{"compound": "monoclinic ZrO2", "space_group": "P21/c", "system": "Cl on O's site next to Y on Zr's site, charge +1, spin 1/2, on the O site with 3 Zr at a mean 2.09 Å, about C1 symmetry", "method": "DD-PBE0 on HSE06 geometries", "remark": "this charge is never the stable one", "net unpaired spin on all chlorine atoms combined [electrons]": 0.14, "net unpaired spin on all oxygen atoms combined [electrons]": 0.87, "net unpaired spin on all yttrium atoms combined [electrons]": 0.00, "net unpaired spin on all zirconium atoms combined [electrons]": -0.01}